DFT results

Q: What does RPBE on r2SCAN+rVV10 geometries give for an MFM capacitor at V = 0 (film: Pca21 Hf0.5Zr0.5O2 (001), both electrodes: Pd (111)) (film thickness 8 cation planes, chemically ordered alloy, face-centered cubic palladium strained in-plane to match the film, atomically sharp interfaces, single-domain state, P measured from cubic fluorite) (remark: the same calculation in r2SCAN+rVV10 missed its lab check; the electrode is strained by up to 5.4%; includes any change in the interface's bonding)?
A: The switching-induced shift of the electron injection barrier (P away from minus toward the electrode) is -0.30 eV.

Q: What does HSE06 on r2SCAN geometries give for a Ga atom (bonded to 4 O; 3.55 Å from the defect) at an O vacancy holding one H (charge +1; as H on metal; the missing O was bonded to 1 Ga and 3 Zn; nearest metals Zn at 1.8 Å, Zn at 1.9 Å, Zn at 2.6 Å, Ga at 3.0 Å and In at 3.4 Å) in InGaZnO4 (amorphous) (remark: such values missed their lab check; a learned potential made the glass)?
A: The ⁷¹Ga quadrupolar coupling constant C_Q is 19.5 MHz.

Task: estimate the rev-vdW-DF2 result for the elementary step CH3OH* + * → CH3* + OH* on Al-terminated Al3Ta(110) (remark: not checked against measurements).
Answer: reaction energy with each species adsorbed separately -1.57 eV

Task: estimate the transition-state theory on r2SCAN+rVV10 result for a stepped Mo(110) surface with a single W adatom at a close-packed step (remark: this method missed its lab check on barriers; the slab's magnetism may be an artefact; the prefactor is assumed, and may be tenfold off).
Answer: exchange rate per path for step descent at 25 °C 12 s⁻¹, exchange rate per path for step descent at 100 °C 2100 s⁻¹, exchange rate per path for step descent at 250 °C 720000 s⁻¹ and exchange rate per path for step descent at 400 °C 1.8e+07 s⁻¹